Computed values

crystal & symmetry & system & functional & remark & result \\
\hline
Pca2₁ ZrO$_{2}$ with 18.8% Tb on cation sites, compensated by vacancies on 4.69% of O sites & - & fully relaxed, single Zr$_{26}$Tb$_{6}$O$_{61}$ SQS & r²SCAN+rVV10 & not checked against measurements; the polar phase is strongly distorted; a more distorted form of the stress-free polar phase is lower & isotropic aggregate bulk modulus, (K$_{V}$ + K$_{R}$)/2 195 GPa; G$_{VRH}$ 80 GPa \\
OsAl & Pm$\bar{3}$m & Br interstitial, at 1 bar Br$_{2}$, assuming no compound formation & RPBE on rescaled r²SCAN geometries & not checked against measurements; the small cell strains the interstitial, raising its energy & log₁₀ solubility of Br (Br/host atomic ratio) at 100 °C -116.3; log₁₀ solubility of Br (Br/host atomic ratio) at 400 °C -66.7; log₁₀ solubility of Br (Br/host atomic ratio) at 800 °C -43.7 \\
tantalum hemicarbide & P$\bar{3}$m1 & N diffusing interstitially & r2SCAN meta-GGA & not checked against measurements & activation barrier for 3D migration neglecting zero-point vibrational energy 3.96 eV; zero-point-corrected energy barrier to three-dimensional migration 3.95 eV \\
H-covered Si(001)-2×1 & - & neutral In atom on Si's site, 2.36 nm² cell & r²SCAN+rVV10 & its k-points omit Γ, so the gap may be too wide & calculated gap of the thin slab with its surface states (with In in the ninth atomic layer) 0.14 eV; calculated gap of the thin slab with its surface states (with In in the top atomic layer, without that site's H) 1.29 eV \\
amorphous phase of Nb$_{2}$O$_{5}$ & - & reaction Nb-O + HF → Nb-F + H-O of one molecule with one Nb-O bond, bond selected as typical, Nb–O distance 1.9 Å, first shell of 6 O for the attacked Nb and 3 Nb for the leaving O, Nb–O–Nb angles involving the bond 106°, 131° & PBE0-D3(BJ) on r²SCAN+rVV10 geometries & a learned potential made the glass; the attacked bond doesn't fully break & calculated zone-centre energy gap of the cell at the reaction's saddle point 4.90 eV; calculated Γ-point electronic gap of the cell in the reaction's final state 4.91 eV \\
P21/c monoclinic HfO$_{2}$ with cation-site Y (3.12%) and anion-site F (1.56%) & - & fully relaxed, single Hf$_{31}$YO$_{63}$F SQS & HSE06 hybrid DFT & not checked against measurements & average high-frequency dielectric constant ε$_{∞}$ 4.22 \\
Nb$_{4}$N$_{3}$ & I4/mmm & Hf on the Nb site, lowest-energy inequivalent site, rich limits bounded by the elemental phases or spontaneous vacancy formation, competing compounds not considered & optB86b-vdW on r²SCAN geometries & not checked against measurements & solution energy of Hf under Nb-rich conditions, relative to bulk Hf -1.07 eV; solution energy of Hf under N-rich conditions, relative to bulk Hf -3.08 eV \\
amorphous oxide with a metal composition of In:Ga:Zn = 1:3:2 & - & Ga atom (bonded to 4 O; 3.32 Å from the defect) at interstitial H (charge -1; as H on metal; nearest metals Ga at 1.8 Å, In at 1.9 Å, Ga at 3.1 Å, Ga at 3.3 Å and Ga at 3.3 Å) & HSE06 on r²SCAN geometries & such values missed their lab check; a learned potential made the glass; usually not the lowest form at this charge; includes a lasting rearrangement of the glass & ⁷¹Ga QCC (C_Q) -9.6 MHz \\
monoclinic zirconia & - & Os on the Zr site, charge +1, spin 3/2, about C1 symmetry, nucleus: Os with 6 O at 1.90 to 2.04 Å, part of the defect and with the most spin & HSE06 hybrid DFT & transition-metal guests' couplings missed their lab check; much of the isotropic part may be the PAW potential's error; the PAW potential made test molecules' isotropic parts too large; the orbital term is left out, and may be large; the isotropic part lacks core polarization; in a test radical the isotropic part was over 25% off the all-electron value & isotropic part of the ¹⁸⁹Os hyperfine tensor -304 MHz \\
HfSiO4 & I41/amd & P on Si's site next to a vacancy of Hf, charge -1 & r2SCAN meta-GGA & such values missed their lab check & initial-state O 1s core-level binding energy shift relative to the pristine crystal for an atom 0.6 Å from the defect center -0.48 eV; initial-state O 1s core-level binding energy shift relative to the pristine crystal for an atom 2.6 Å from the defect center -1.31 eV; mean initial-state O 1s binding energy shift of 2 atoms at 2.7 Å from the defect centre, relative to the pristine crystal 0.56 eV; initial-state O 1s core-level binding energy shift relative to the pristine crystal for an atom 2.8 Å from the defect center 2.25 eV; O 1s E$_{B}$(defective) − E$_{B}$(pristine), initial state only, single atom, 3rd highest value of 3 kinds of site at 2.9 Å from the defect centre -1.53 eV; O 1s BE shift vs. defect-free bulk in the initial-state approximation (single atom 2.9 Å from the defect centre, 2nd highest in value of 3 environments at this distance) -1.32 eV \\
bare GaN(10$\bar{1}$0) surface & - & band of the symmetric C-H stretch of CH3 bonded to N (8 modes per cell) at the reacting site after the step Hf(NMe2)4 → Hf(NMe2)3* + NMe2*, computational cell 1.0 nm² in area & r²SCAN+rVV10 & the product may have lower forms & mean bond distance of the stretching bonds 1.100 Å; longitudinal interatomic force constant (Cartesian IFC) of the bond 27.9 eV/Å² \\
amorphous InGaZnO4 with 6.9 OH per nm² & - & band of the Si-Cl stretch of Cl bonded to Si (mixed with the skeletal bend at Si bonded to Cl, two O and Si; the lower in wavenumber of 2 such; one mode per cell) at the reacting site after the step O-H* + O-Si(SiCl3)Cl2* → (O)2Si(SiCl3)Cl* + HCl (earlier: Si2Cl6 binds at O-H and loses Cl as HCl; SiCl3 = trichlorosilyl), 1.2 nm² cell & rev-vdW-DF2 & one small patch, and a learned potential made the glass; the product may have lower forms & mean bond distance of the stretching bonds 2.127 Å \\
amorphous In-Ga mixed oxide with a molar In-to-Ga ratio of 1:5 & - & O atom (bonded to 1 In and 2 Ga; 3.48 Å from the defect) at an O vacancy (charge +2; the missing O was bonded to 3 Ga; nearest metals Ga at 1.7 Å, Ga at 2.1 Å, Ga at 2.2 Å, Ga at 2.5 Å and Ga at 3.3 Å) & LAK on r²SCAN geometries & such values missed their lab check; a learned potential made the glass & NQCC C_Q for ¹⁷O 4.84 MHz \\
Zn-Si codoped zincblende Al$_{0.75}$Sc$_{0.25}$N with 4.17% and 4.17% of the cations replaced, respectively & - & fully relaxed, single Al$_{32}$Sc$_{12}$Si$_{2}$Zn$_{2}$N$_{48}$ SQS & r²SCAN+rVV10 & - & mean net Bader charge of Al 2.48 e; mean net Bader charge of Sc 1.86 e; mean net Bader charge of Zn 1.05 e; mean net Bader charge of Si 3.12 e; mean net Bader charge of N -2.30 e \\
a-SiCN:H with 21 at.% H (modeled as Si$_{46}$N$_{32}$C$_{26}$H$_{28}$) & - & reaction Si-H + HCl → Si-Cl + H2 of one molecule with one Si-H bond, at one 1.49 Å bond picked for a low transition state, with the attacked Si bonded to 1 H and 3 C, and the leaving H to 1 Si, with the molecule beside it, before it reacts & r²SCAN+rVV10 & the glass is a bond-switching model & Bader charge on the attacked Si atom 2.73 e; q$_{Bader}$(leaving H) -0.65 e; AIM charge on the chlorine atom from the reactant molecule -0.42 e; net atomic charge of the transferred H from Bader analysis 0.34 e \\
In$_{2}$O$_{3}$ (amorphous) & - & In atom (bonded to 4 O and 1 H; to 5 O without the defect; 2.13 Å from the defect) at two interstitial H from a split H2 (charge 0; as one H on metal and a hydroxyl; the metals nearest to either H are In at 1.9 Å, In at 2.1 Å, In at 2.6 Å, In at 2.6 Å and In at 3.1 Å) & r2SCAN meta-GGA & not checked against measurements; a learned potential made the glass; includes a lasting rearrangement of the glass; with the core hole its sign may differ & initial-state In 1s core-level binding energy shift relative to the In average in the defect-free film 0.24 eV; defect-induced initial-state shift in the In 1s binding energy of the same atom 0.12 eV \\
CH$_{3}$CH$_{2}$OH* → CH$_{3}$CHOH* + H* on Ru(0001) with 1.3 2,3-dimethylbutadiene molecules per nm² preadsorbed & - & 1.59 nm² cell, dmbd: 2,3-dimethylbutadiene & harmonic transition-state theory on optB88-vdW//rev-vdW-DF2 & the same calculation in rev-vdW-DF2 missed its lab check on clean surfaces' barriers; any barrier to entering the layer is left out & base-10 logarithm of the reaction probability per incident gas molecule at 300 °C, if not blocked by the layer -3.6 \\
boron phosphide & F$\bar{4}$3m & under (111)[1$\bar{1}$0] shear, all other stress components relaxed & r2SCAN meta-GGA & - & shear-induced dilatation at 21% shear strain -0.1 %; shear-induced dilatation at 24.5% shear strain -0.3 %; shear-induced dilatation at 28% shear strain -0.7 %; shear-induced dilatation at 31.5% shear strain -0.9 %; shear-induced dilatation at 35% shear strain -1.0 %; shear-induced dilatation at 38.5% shear strain 0.2 % \\
bilayer of a-Al$_{2}$O$_{3}$ on top of a-InGaZnO$_{4}$ & - & O atom (bonded to 3 Al at 1.75 to 1.89 Å; 2.7 Å from the defect's centre; 2.6 Å into the amorphous Al2O3 from the interface) at an O vacancy with 2 N in place of 2 O beside it (charge +2; 0.6 Å into the amorphous Al2O3 from the interface) in a stack & PBEsol ΔSCF on HSE06 geometries & atoms' shifts narrowly missed their lab check; one small model of the interface; includes a wider rearrangement of the stack; an unsure alignment; atoms move off their sites & ΔE$_{B}$(O 1s) referenced to the average line position inside the a-Al$_{2}$O$_{3}$ layer without the defect 0.80 eV; initial-state O 1s CLS vs. the mean line of the defect-free a-Al$_{2}$O$_{3}$ interior 0.85 eV; final-state relaxation component of the oxygen 1s photoemission shift from the average line inside the amorphous Al$_{2}$O$_{3}$ before the defect is introduced -0.05 eV \\
gaseous Al(GeH3)Cl2 & - & name: dichloro(germyl)aluminium & G0W0@ωB97X-D3(BJ)//ωB97X-D3(BJ) & not checked against measurements & E$_{B}$ of occupied level 8 (numbered from the HOMO, degenerate levels grouped) 13.6 eV; E$_{B}$ of occupied level 9 (numbered from the HOMO, degenerate levels grouped) 15.2 eV; E$_{B}$ of occupied level 10 (numbered from the HOMO, degenerate levels grouped) 18.7 eV; E$_{B}$ of occupied level 11 (numbered from the HOMO, degenerate levels grouped) 25.1 eV \\
bixbyite yttrium oxide & - & defect pair of Ge on the Y site and Ge on the Y site, charge +1, spin 1/2, on the Y site with 6 O at a mean 2.28 Å and the Y site with 6 O at a mean 2.28 Å, about C1 symmetry, nucleus: O with 1 Ge at 1.89 Å and 3 Y at 2.37 to 2.47 Å, 1.89 Å from the atom with the most spin & r²SCAN on HSE06 geometries & this charge is never the stable one; in a test radical the isotropic part was over 25% off the all-electron value & ¹⁷O Fermi contact term -65.5 MHz; axial component of the ¹⁷O hyperfine tensor, (A∥ − A$_{iso}$)/2 -16.6 MHz \\
BPSG oxide with atomic ratios B/Si = 3/14 and P/Si = 2/14 (simulation cell Si$_{28}$B$_{6}$P$_{4}$O$_{75}$) & - & reaction B-O + CH3OH → B-OCH3 + H-O of one molecule with one B-O bond, one representative bond, r = 1.36 Å, attacked atom B (neighbors O ×3), leaving atom O (neighbors B ×1, Si ×1, bond angle 124°) & rev-vdW-DF2 on r²SCAN+rVV10 geometries & the same calculation in r2SCAN+rVV10 missed its lab check on reaction energies; the glass is a bond-switching model & reaction energy ΔE referenced to the isolated molecule and the bare glass, negative if favorable 0.10 eV \\
diamond cubic silicon & Fd$\bar{3}$m & substitutional S, charge-neutral & PBEsol (partly with r²SCAN force constants) + T-matrix & not checked against measurements; rough, as its electronic state depends on the k-points; the force constants are rough; sensitive to a small gap between the defect's levels & first (lowest) phonon-scattering resonance frequency, from phase shifts, whether sharp or broad 6.3 THz \\
amorphous Ga-Zn mixed oxide with a molar Ga-to-Zn ratio of 2:1 & - & O atom (bonded to 3 Ga at 1.94 to 1.99 Å), quenched structure 3, no defects & r2SCAN meta-GGA & such values missed their lab check; a learned potential made the glass & NQCC C_Q for ¹⁷O 3.37 MHz; asymmetry parameter η of the electric field gradient tensor 0.28 \\
argutite (germanium dioxide) & - & defect pair of a vacancy on the O sublattice and As on the Ge site, charge -1, atom: As with 5 O at 1.94 to 2.01 Å, part of the defect & r2SCAN meta-GGA & the vacancy's electrons may be shared out unevenly & ground-state partial charge on arsenic from Bader analysis 1.76 e \\
reactant complex of the gas-phase abstraction NbH3Cp2 + CH3 → NbH2Cp2 + CH4 & - & doublet state & r²SCAN-D4//ωB97X-D3(BJ) & not checked against measurements & relative enthalpy ΔH at 298 K (isolated reactants taken as zero) -4.6 kJ mol⁻¹ \\
P63mc phase of GaN incorporating 1.2×10²¹ As atoms per cm³ in place of 2.78% of its N atoms & - & periodically repeated neutral dopants, lattice constants fixed at the undoped r2SCAN values, no SOC & HSE06 on r²SCAN geometries & not checked against measurements; the valence band edge is ill-defined & calculated average energy of the dopant-induced band in the gap above E$_{v}$ 0.38 eV; calculated lower edge of the in-gap impurity band relative to the VBM 0.15 eV; calculated high-energy edge of the impurity band in the forbidden gap, measured from the top of the valence band 0.63 eV; in-gap impurity band filling 100 %; percentage arsenic character of the dopant-induced band in the gap 25 %; contribution of the atoms neighboring As to the in-gap impurity band 17 % \\
α-quartz silica & - & defect pair of the Cu interstitial and Ge on the Si site, charge 0, spin 1/2, about C1 symmetry, nucleus: O with 1 Si at 1.60 Å and 1 Ge at 1.81 Å, 3.2 Å from the atom with the most spin & r²SCAN on HSE06 geometries & this charge is never the stable one & quadrupolar coupling constant χ of oxygen-17 -4.49 MHz; net spin within the atom's Voronoi cell 0.120 electrons \\
manganese substituted for silicon at the (111) twin boundary in MnP-structured NiSi & - & solute coverage 0.88 atoms/nm² & RPBE & not checked against measurements; the solute's site lies off the boundary plane & ΔE$_{seg}$, most stable site, referenced to the like site in bulk NiSi (negative for binding) -0.03 eV \\
a single Fe adatom on Cu(110) & - & - & r²SCAN+rVV10 & the adatom is metastable, as it's lower once it enters or rearranges the surface & energy change on exchange with a surface atom -0.003 eV \\
amorphous HfO2 on amorphous InGaZnO4 & - & Hf atom (bonded to 5 O at 1.98 to 2.17 Å and 1 F at 2.72 Å; bonded to the added F; 0.9 Å into the amorphous HfO2 from the interface) at an O vacancy with added F (charge +1; 0.9 Å into the amorphous InGaZnO4 from the interface) in a stack & HSE06 hybrid DFT & one small model of the interface; includes a wider rearrangement of the stack & ground-state intrinsic atomic orbital charge q$_{IAO}$ of Hf 1.58 e \\
monoclinic hafnium oxide & P2$_{1}$/c & defect pair of S on the O site and Lu on the Hf site, charge 0, spin 1/2, on the O site with 3 Hf at a mean 2.08 Å, about C1 symmetry, nucleus: Lu with 6 O at 2.14 to 2.31 Å and 1 S at 2.89 Å, part of the defect, 2.89 Å from the atom with the most spin & DD-PBE0 on HSE06 geometries & this charge is never the stable one & net spin within the atom's Voronoi cell 0.021 electrons \\